monoclinic ZrO2 [P21/c], Ta on Zr's site next to interstitial H, charge -1, spin 1/2, about C1 symmetry, nucleus: H with 1 Ta at 1.81 Å and 1 Zr at 2.18 Å, part of the defect, 1.81 Å from the atom with the most spin; DFT-HSE06; weakest principal component of the ¹H hyperfine interaction: -8.57 MHz; ¹H principal hyperfine coupling constant (intermediate in magnitude): -29.2 MHz; ¹H HFC Azz (principal value of largest magnitude): -30.6 MHz